| Crystal | System | Method | Remark | Result |
|---|---|---|---|---|
| Pca21-phase ZrO2 doped with 3.12% Gd and 3.12% Sc (cation-site basis) and containing 1.56% compensating O vacancies (O-site basis) | stress-free, one quasi-random Zr30GdScO63 cell | PBEsol | not checked against measurements | a-axis length 5.259 angstrom; cell length b 5.063 angstrom; unit-cell parameter c 5.094 angstrom |
| amorphous SiO2 with 4.1 OH per nm² | surface O atom (bonded to Si, and to Si of the adsorbate; 0.5 Å below the adsorbate-free surface's top heavy atom; one of 3 alike) beside the adsorbed product of the step O-H* + (O)2SiCl2* → (O)3SiCl* + HCl (earlier: SiCl4 binds at O-H and loses Cl as HCl, then the grafted group loses Cl as HCl to another O-H), coverage 0.69 per nm² | r2SCAN+rVV10 | one small patch, and a learned potential made the glass; the surface is metastable, as it has a lower form; the product may have lower forms | bond length d(O-Si) 1.65 angstrom; O–Si(ads) bond length 1.64 angstrom |
| the gas-phase dissociative ionization e⁻ + Pd(OAc)2 → Pd(OAc) + OAc⁺ (rearranged) + 2 e⁻ | - | B2GP-PLYP-D3(BJ)//ωB97X-D3(BJ) | not checked against measurements | thermochemical reaction threshold ΔE(0 K) 11.06 eV |
| amorphous In-Zn oxide (In:Zn = 1:1) | Zn atom (bonded to 5 O; to 4 O without the defect; 3.12 Å from the defect) at an O vacancy holding one H (charge -1; as H on metal; the missing O was bonded to 3 In and 1 Zn; nearest metals In at 1.7 Å, In at 2.3 Å, In at 2.5 Å, In at 2.5 Å and Zn at 3.5 Å) | LAK on r2SCAN geometries | such values missed their lab check; a learned potential made the glass; it may ionize in a larger cell; metals trap two of the electrons, and in HSE06 such forms are almost never as stable as charge +1 | ⁶⁷Zn NQCC (C_Q) -18.8 MHz |